crystal  space group  case  functional  remark  result
Ge3Si3N8  C2  -3% uniaxial deformation along [001]  PBEsol  doubtful  hole eff. mass (directional harmonic avg.) 1.323 m0
B-Ta2O5  -  (010) in-plane biaxial strain of +1.5%  r2SCAN  -  hole eff. mass (directional harmonic avg.) 2.744 m0; strain energy per atom 4.392 meV/atom; half-trace of the in-plane stress tensor (compression negative) 4.160 GPa